| Formula | Symmetry | Theory | Result |
|---|---|---|---|
| Mo3NbS6Se2 | #6 | GFN1-xTB (tight binding) | atomic volume 17.7 Å³ per atom |
| GaTlCo4Mn2 | #166 | GGA-PBE | density of states N(E) averaged over approximately EF ± 0.2 eV 0.766 states/eV per atom; spin polarization around the Fermi energy 37.78 %; largest local magnetic moment (spin contribution) 2.801 μ_B |